Simulation summary

compound & case & functional & remark & ¹¹⁵In C_Q [MHz] \\
\hline
amorphous InGaZnO$_{4}$ generated with a cooling rate of 270 K/ps & In atom (bonded to 6 O at 2.10 to 2.52 Å), defect-free, melt-quenched sample 5 & HSE06 on r2SCAN geometries & such values missed their lab check, which had only other elements; a learned potential made the glass & 221 \\